{"compound": "hydroxylated α-Al2O3(0001), with 15.3 bridging OH per nm²", "system": "reaction O-H* + O-Mg(OH)* → (O)2Mg* + H2O (condensation; following O-H* + MgCp2 → O-Mg(C5H5)* + CpH and then O-Mg(C5H5)* + H2O → O-Mg(OH)* + CpH; the grafted Mg is bonded to one O and two OH of the surface), 1.37 nm² cell", "method": "r²SCAN+rVV10", "zero-point correction to the activation barrier [eV]": -0.08, "change in zero-point energy on reaction to the separated products [eV]": -0.08}
{"compound": "β-Si3N4(0001) with 6.0 NH2 and 6.0 NH per nm²", "system": "etch step (*N)2(*NH)SiCl + HF(g) + H2O(g) → (*N)2SiClF···*NH2 + H2O(g) (HF adding across the Si-N back bond (to *NH), with H2O as the proton's relay), 1.50 nm² cell", "method": "r²SCAN+rVV10", "ΔZPE‡ (relative to the adsorbed state) [eV]": -0.10, "ZPE correction to E_TS (referenced to the separated reactants) [eV]": 0.06, "ZPE correction to the coadsorption energy of both molecules before reaction [eV]": 0.16}
{"compound": "otherwise clean InP(110) surface", "system": "reaction Al(CH3)2* → AlCH3* + CH3* (decomposition of an adsorbed fragment; the group's CH3 moves to a surface In atom that is bonded to its site, and its Al atom bonds to a surface P atom that is two bonds from its site) at two bonded surface atoms (In-CH3 and P-Al(CH3)2), A = 1.47 nm² per surface cell", "method": "r²SCAN+rVV10", "remark": "the surface rearranged as it relaxed", "ZPE correction to the activation barrier, measured from the start of the path [eV]": -0.01}
{"compound": "fivefold-coordinated site on ScF3(100)", "system": "ligand transfer F* + SiBr4 → Br* + SiFBr3, which hands Br to a top Sc atom (originally bonded to 5 F), surface area of 1.62 nm² per cell", "method": "r²SCAN+rVV10", "zero-point energy correction to the activation barrier, relative to the adsorbed state [eV]": 0.00, "ZPE(TS) − ZPE(separated reactants) [eV]": 0.01, "zero-point energy correction to the pre-reaction adsorption energy [eV]": 0.03, "reaction ZPE change, ΔZPE_rxn (separated products minus separated reactants) [eV]": 0.02}
{"compound": "Si(001)-(2×1) with SB steps having rebonded edges and H passivation away from the reaction site", "system": "reaction C2H4(g) → C2H4* (addition to dangling bonds; one C atom bonds to each site) at the two atoms of the upper terrace's last dimer (bare Si and bare Si), A = 4.73 nm² per surface cell", "method": "r²SCAN+rVV10", "ΔZPE‡ (transition state minus adsorbed state) [eV]": -0.01, "zero-point correction to E_TS, with the separated reactants as the zero of energy [eV]": 0.05, "ΔZPE_ads before reaction [eV]": 0.06, "difference in zero-point energy between the product and the separated reactants (product minus reactants) [eV]": 0.10}
{"compound": "θ-TaN(0001)-Ta termination, clean", "system": "etch step SF6(g) → 3 F (each on 1 Ta) + SF3 (near the surface, with no covalent bond to it), where the SF3 is held as a cation (SF6 breaking its S-F bond), surface area of 0.89 nm² per cell", "method": "r²SCAN+rVV10", "remark": "the surface is metastable, as it has a lower form", "zero-point energy correction to the activation barrier, relative to the adsorbed state [eV]": -0.09}
{"compound": "(101) face of α-cristobalite (SiO2) bearing 4.9 single silanols (≡Si–OH) per square nanometre", "system": "reaction Ge-O-H* + SiCl4 → Ge-O-SiCl3* + HCl (next cycle's ligand exchange; following O-H* + GeCl4 → O-GeCl3* + HCl and then O-GeCl3* + H2O → O-GeCl2(OH)* + HCl and then O-GeCl2(OH)* + H2O → O-GeCl(OH)2* + HCl and then O-GeCl(OH)2* + H2O → O-Ge(OH)3* + HCl; the grafted Ge is bonded to one O of the surface), in-plane supercell area of 1.63 nm²", "method": "r²SCAN+rVV10", "zero-point correction to the barrier height measured from the adsorbed reactants [eV]": -0.04, "ΔZPE‡ relative to the separated reactants [eV]": -0.03, "ZPE correction to E_ads (before reaction) [eV]": 0.01, "ΔZPVE from isolated reactants to isolated products [eV]": -0.12}
{"compound": "RuAl(110) surface carrying 6.0 Cl atoms per nm² on its terrace", "system": "etch step *RuCl3 + *Cl → RuCl4(g) (the Ru is an adatom, and takes Cl from the terrace), surface area of 1.00 nm² per cell", "method": "r²SCAN+rVV10", "remark": "r2SCAN+rVV10's magnetism here may be an artefact; the saddle may be that of another motion", "zero-point correction to the activation barrier [eV]": -0.01}
{"compound": "clean InAs(110) surface", "system": "etch step CH3Cl(g) → CH3 (on 1 As) + Cl (on 1 In) (CH3Cl breaking its C-Cl bond), simulation cell of 1.57 nm²", "method": "r²SCAN+rVV10", "ΔZPE‡ (relative to the adsorbed state) [eV]": -0.04, "ZPE correction to E_TS (referenced to the separated reactants) [eV]": -0.01, "ZPE correction to E_ads (before reaction) [eV]": 0.03, "ΔE_ZPE for forming the product from the separated reactants [eV]": 0.00}
{"compound": "hydroxylated rutile SnO2(110) (4.7 terminal OH nm⁻², 4.7 bridging OH nm⁻²)", "system": "reaction O-H* + O-ZnEt* → (O)2Zn* + C2H6 (later ligand exchange; following O-H* + ZnEt2 → O-ZnEt* + C2H6; the grafted Zn is bonded to one O and one OH of the surface), A = 1.29 nm² per surface cell", "method": "r²SCAN+rVV10", "remark": "sensitive to the slab's thickness", "zero-point correction to the activation barrier [eV]": -0.13, "change in zero-point energy on reaction to the separated products [eV]": -0.04}
{"compound": "(110) ZnF2 with one additional ZnF2 unit", "system": "ligand transfer F* + AlCl(CH3)2 → Cl* + AlF(CH3)2, which hands Cl to the added Zn atom (originally bonded to 5 F), surface area of 1.65 nm² per cell", "method": "r²SCAN+rVV10", "zero-point energy correction to the activation barrier, relative to the adsorbed state [eV]": -0.02, "ZPE(TS) − ZPE(separated reactants) [eV]": 0.04, "zero-point energy correction to the pre-reaction adsorption energy [eV]": 0.06}
{"compound": "amorphous GaF3", "system": "ligand transfer F* + Hacac → acac* + HF, which hands acac to a top Ga atom (originally bonded to 5 F), 1.39 nm² cell", "method": "r²SCAN+rVV10", "remark": "one site of one small amorphous model", "zero-point energy correction to the activation barrier, relative to the adsorbed state [eV]": -0.07, "ZPE(TS) − ZPE(separated reactants) [eV]": -0.04, "zero-point energy correction to the pre-reaction adsorption energy [eV]": 0.03}
{"compound": "ZrF4 (amorphous)", "system": "ligand transfer F* + Hhfac → hfac* + HF, which hands hfac to a top Zr atom (originally bonded to 6 F), surface area of 1.39 nm² per cell", "method": "r²SCAN+rVV10", "remark": "one site of one small amorphous model; the saddle may be that of another motion", "zero-point energy correction to the activation barrier, relative to the adsorbed state [eV]": -0.06, "ZPE(TS) − ZPE(separated reactants) [eV]": -0.04}
{"compound": "bare GaSb(110) surface", "system": "reaction NH3(g) → NH2* + H* (dissociative adsorption; NH2 goes to the Ga atom and H to the Sb atom) at two bonded surface atoms (bare Ga and bare Sb), A = 1.58 nm² per surface cell", "method": "r²SCAN+rVV10", "ΔZPE‡ (transition state minus adsorbed state) [eV]": -0.25, "zero-point correction to E_TS, with the separated reactants as the zero of energy [eV]": -0.13, "ΔZPE_ads before reaction [eV]": 0.12, "difference in zero-point energy between the product and the separated reactants (product minus reactants) [eV]": -0.08}
{"compound": "WO3(001) (monoclinic phase, bare surface)", "system": "etch step *OH + *OH → *O + H2O(g) (H2O forming from OH and a neighbouring OH; once the site has reacted with 2 HF), surface area of 1.08 nm² per cell", "method": "r²SCAN+rVV10", "remark": "the initial surface may have a lower form", "zero-point correction to the activation barrier [eV]": -0.11, "zero-point vibrational energy correction to the reaction energy, final state the separated products [eV]": -0.11}
{"compound": "H-capped Ge(111) surface, one H per top-layer Ge atom", "system": "reaction Ge-H* + SiH3(NiPr2) → Ge-SiH3* + HNiPr2 (ligand exchange on a hydrogen-ended surface), A = 1.25 nm² per surface cell", "method": "r²SCAN+rVV10", "ΔZPE‡ (transition state minus adsorbed state) [eV]": 0.12, "zero-point correction to E_TS, with the separated reactants as the zero of energy [eV]": 0.13, "ΔZPE_ads before reaction [eV]": 0.01, "difference in zero-point energy between the separated products and the separated reactants (products minus reactants) [eV]": 0.08}
{"compound": "bare GaAs(110) surface", "system": "reaction Ga(CH3)3(g) → Ga(CH3)2* + CH3* (dissociative adsorption; Ga(CH3)2 goes to the Sb atom and CH3 to the Ga atom) at two bonded surface atoms (bare Ga and bare Sb), A = 1.35 nm² per surface cell", "method": "r²SCAN+rVV10", "ΔZPE‡ (transition state minus adsorbed state) [eV]": 0.01, "zero-point correction to E_TS, with the separated reactants as the zero of energy [eV]": 0.06, "ΔZPE_ads before reaction [eV]": 0.05, "difference in zero-point energy between the product and the separated reactants (product minus reactants) [eV]": 0.06}
{"compound": "otherwise clean AlSb(110) surface", "system": "reaction H* + H* → H2(g) (recombinative desorption) at two top atoms that face each other across a trough (Al-H and Sb-H), A = 1.61 nm² per surface cell", "method": "r²SCAN+rVV10", "zero-point correction to the activation barrier [eV]": -0.08, "change in zero-point energy on reaction to the separated products [eV]": -0.08}
{"compound": "clean rhodium (111) surface", "system": "reaction OMe* → H2C=O* + H* (ligand's decomposition on a metal; following MeOH → OMe* + H), A = 0.99 nm² per surface cell", "method": "r²SCAN+rVV10", "remark": "r2SCAN+rVV10's magnetism here may be an artefact", "zero-point correction to the activation barrier [eV]": -0.16, "change in zero-point energy on reaction [eV]": -0.16}
{"compound": "hydroxylated monoclinic HfO2(-111), with 2.3 terminal OH, 2.3 bridging OH and 2.3 H2O per nm²", "system": "reaction O-H* + Sn(NMe2)4 → O-Sn(NMe2)3* + HNMe2 (first ligand exchange), 1.31 nm² cell", "method": "r²SCAN+rVV10", "ΔZPE‡ (transition state minus adsorbed state) [eV]": -0.08, "zero-point correction to E_TS, with the separated reactants as the zero of energy [eV]": -0.05, "ΔZPE_ads before reaction [eV]": 0.03, "difference in zero-point energy between the separated products and the separated reactants (products minus reactants) [eV]": -0.02}
{"compound": "Cl-terminated Ge(001)-(2×1)", "system": "reaction PH3(g) + Cl* → PH2* + HCl(g) (exchange with a surface group; the two bonds swap partners) at a surface Sn atom next to Ge, A = 2.56 nm² per surface cell", "method": "r²SCAN+rVV10", "ΔZPE‡ (transition state minus adsorbed state) [eV]": -0.11, "zero-point correction to E_TS, with the separated reactants as the zero of energy [eV]": -0.03, "ΔZPE_ads before reaction [eV]": 0.08, "difference in zero-point energy between the separated products and the separated reactants (products minus reactants) [eV]": -0.02}
{"compound": "Ta(110) with 3.3 F per nm² on its terrace", "system": "etch step *TaOF + *F → TaOF2(g) (the Ta is an adatom, and takes F from the terrace), 1.23 nm² cell", "method": "r²SCAN+rVV10", "zero-point correction to the activation barrier [eV]": -0.03}
{"compound": "Ru(10-10) with 1.1 O per nm² on its terrace", "system": "etch step *Ru + *O → RuO(g) (the Ru is an adatom, and takes O from the terrace), 0.92 nm² cell", "method": "r²SCAN+rVV10", "remark": "a structure isn't fully relaxed; its electronic state is in doubt; r2SCAN+rVV10's magnetism here may be an artefact", "zero-point correction to the activation barrier [eV]": -0.03}
{"compound": "Si0.5Ge0.5(100), with OH on each dimer's Si and H on its Ge, on alternate sides of the row", "system": "etch step (*Ge)2(*GeH)Si(OH) + H2O(g) → (*Ge)(*GeH)Si(OH)2 + *GeH (H2O breaking the Si-Ge back bond), at the Si that starts bonded to O at 1.66, Ge at 2.38, Ge at 2.39 and Ge at 2.46 Å, whose 2.39 Å bond breaks, 1.22 nm² cell", "method": "r²SCAN+rVV10", "remark": "one random arrangement of the alloy", "ΔZPE‡ (relative to the adsorbed state) [eV]": -0.02, "ZPE correction to E_TS (referenced to the separated reactants) [eV]": 0.07, "ZPE correction to E_ads (before reaction) [eV]": 0.09, "ΔE_ZPE for forming the product from the separated reactants [eV]": 0.03}
{"compound": "otherwise H-covered Ge(001)-2×1", "system": "reaction SiH2Cl2(g) → SiH2Cl* + Cl* (dissociative adsorption; SiH2Cl goes to the Ge atom and Cl to the Ga atom) at the two atoms of one dimer (bare Ge and bare Ga), 2.56 nm² cell", "method": "r²SCAN+rVV10", "ΔZPE‡ (transition state minus adsorbed state) [eV]": -0.02, "zero-point correction to E_TS, with the separated reactants as the zero of energy [eV]": 0.00, "ΔZPE_ads before reaction [eV]": 0.02, "difference in zero-point energy between the product and the separated reactants (product minus reactants) [eV]": -0.01}
{"compound": "hydroxylated β-Ga2O3(010), with 5.8 terminal OH and 5.8 bridging OH per nm²", "system": "reaction O-H* + AlCl3 → O-AlCl2* + HCl (first ligand exchange), 1.37 nm² cell", "method": "r²SCAN+rVV10", "remark": "the saddle may be that of another motion", "ZPVE correction to the energy barrier, referenced to an intermediate [eV]": -0.11, "zero-point correction to E_TS, with the separated reactants as the zero of energy [eV]": -0.08}
{"compound": "wurtzite ZnO(10-10), hydroxylated with 3.0 nm⁻² terminal OH, 3.0 nm⁻² bridging OH and 3.0 nm⁻² H2O", "system": "reaction O-H* + ZrCp(NMe2)3 → O-Zr(C5H5)(NMe2)2* + HNMe2 (first ligand exchange), A = 1.34 nm² per surface cell", "method": "r²SCAN+rVV10", "remark": "the saddle covers only a later part of the step; the saddle may be that of another motion", "ZPE correction to the activation barrier, measured from the start of the path [eV]": 0.02, "zero-point correction to E_TS, with the separated reactants as the zero of energy [eV]": 0.10}
{"compound": "otherwise H-covered AlN(0001)", "system": "reaction AlCH3(g) + NH2* → NH(AlH(CH3))* (insertion in a surface bond) at a surface Al atom, H on three top atoms in four, a neighbouring Al bears H, 1.00 nm² cell", "method": "r²SCAN+rVV10", "remark": "the path was followed in a higher electronic state; the surface has already gained unpaired spins; the surface rearranged as it relaxed", "ΔZPE‡ (transition state minus adsorbed state) [eV]": -0.18, "ΔZPE_ads before reaction [eV]": 0.11}
{"compound": "clean (110) surface of GaP", "system": "reaction H2S(g) → SH* + H* (dissociative adsorption; SH goes to the Ga atom and H to the P atom) at two bonded surface atoms (bare Ga and bare P), in-plane supercell area of 1.25 nm²", "method": "r²SCAN+rVV10", "zero-point correction to the barrier height measured from the adsorbed reactants [eV]": -0.08, "ΔZPE‡ relative to the separated reactants [eV]": -0.02, "ZPE correction to E_ads (before reaction) [eV]": 0.06, "ZPE(product) − ZPE(separated reactants) [eV]": 0.06}
{"compound": "bare zinc-blende ZnS(110)", "system": "etch step *Zn + *SH + HCl(g) → *Zn-Cl + H2S(g) (HCl turning SH into H2S; once the site has reacted with 1 HCl), 1.22 nm² cell", "method": "r²SCAN+rVV10", "zero-point energy correction to the activation barrier, relative to the adsorbed state [eV]": -0.03, "ZPE(TS) − ZPE(separated reactants) [eV]": 0.00, "zero-point energy correction to the pre-reaction adsorption energy [eV]": 0.03, "reaction ZPE change, ΔZPE_rxn (separated products minus separated reactants) [eV]": -0.02}
{"compound": "amorphous Si2N2O with 1.7 × 10¹⁴ NH2/cm², 3.4 × 10¹⁴ OH/cm² and 3.4 × 10¹⁴ NH/cm²", "system": "etch step (*NH)2(*O)SiF + HF(g) + H2O(g) → (*NH)(*O)SiF2 + *NH2 + H2O(g) (HF breaking the Si-N back bond, with H2O as the proton's relay), initial-state bond distances at the Si site: 1.59 Å to F, 1.64 Å to O, 1.69 and 1.71 Å to N, with the 1.71 Å bond breaking, surface cell of 1.18 nm²", "method": "r²SCAN+rVV10", "remark": "a proton is already shared or passed in the adsorbed state; one patch of a glass that a learned potential made; one site of one small amorphous model; the surface is metastable, as it has a lower form", "ΔZPE‡ (relative to the adsorbed state) [eV]": 0.02, "ZPE correction to the coadsorption energy of both molecules before reaction [eV]": 0.16}
{"compound": "HfF4 (amorphous)", "system": "ligand transfer F* + CCl4 → Cl* + CFCl3, which hands Cl to a top Hf atom (originally bonded to 6 F), surface area of 1.39 nm² per cell", "method": "r²SCAN+rVV10", "remark": "one site of one small amorphous model; the saddle may be that of another motion", "zero-point energy correction to the activation barrier, relative to the adsorbed state [eV]": 0.00, "ZPE(TS) − ZPE(separated reactants) [eV]": 0.03}